Compound & Symmetry & System & Functional & Electron work function [eV] \\
\hline
FeMnCaP$_{2}$ & I-4m2, tetragonal & (101) slab, terminated by Mn over P & DFT (r2SCAN) & 3.82 \\
Zr4NbC5 & I4/mmm & (101) surface, ending in Zr over C, Zr, C, Zr, C and Zr & DFT (r2SCAN) & 3.40 \\